At the HSE06 level, Rh_Ga in wurtzite GaN (charge 0, spin 1, about C3v symmetry, nucleus: Ga with 4 N at 1.94 to 1.96 Å, 3.22 Å from the atom with the most spin, mean of 3 alike) (remark: the sign means little, as η is near 1) shows a ⁶⁹Ga quadrupole coupling constant of 6.20 MHz and a quadrupole asymmetry parameter of 0.97.